r2SCAN+rVV10 run on orthorhombic BiInO₃(110) on a tetragonal BaCu₂O₂(001) substrate finished: d_min (film–substrate) = 1.83 angstrom
r2SCAN+rVV10 run on hexagonal Sr(0001) on a hexagonal Nd(0001) substrate finished: W_sep = 1.26 J/m^2, d_min (film–substrate) = 3.66 angstrom, contact potential difference = -0.529 eV